According to rev-vdW-DF2, the band of the Si-O stretch of O bonded to Hf and Si (mixed with the Hf-O stretch of O bonded to Hf and Si; one mode per cell) at the reacting site after the step O-HfCl3* + tBuOH → O-HfCl2(OtBu)* + HCl (earlier: HfCl4 binds at O-H and loses Cl as HCl) on α-cristobalite SiO$_2$(101) surface with 4.9 single silanol groups per nm² (1.6 nm² per periodic cell) (remark: not checked against measurements; the product may have lower forms) has an IR intensity per cell with the field normal to the surface of 200 km/mol.
At the DFT (PBEsol) level, the band of the bend of SiH bonded to three Si (4 modes per cell) at the reacting site after the step SiH3Cl(g) → SiH3* + Cl* (at two bonded surface atoms (bare Si and bare Si)) on otherwise H-passivated (110) surface of Si (1.3 nm² per periodic cell) (remark: not checked against measurements; the product may have lower forms) shows an IR intensity per cell with the field normal to the surface of 1.6 km/mol.